crystal, symmetry, method, remark, average sound velocity vm [km s⁻¹], fastest elastic wave speed in any crystal direction [km s⁻¹], minimum acoustic velocity v_min over all propagation directions [km s⁻¹], acoustic impedance Z (polycrystal) [MRayl], amorphous limit of the lattice thermal conductivity at room temperature from the Cahill model [W/m-K]
TiNiP (titanium nickel phosphide), "Pnma, no. 62", GGA-PBEsol, "metallic, and in good metals electrons carry most of the heat", 4.67, 7.84, 3.86, 47.5, 1.32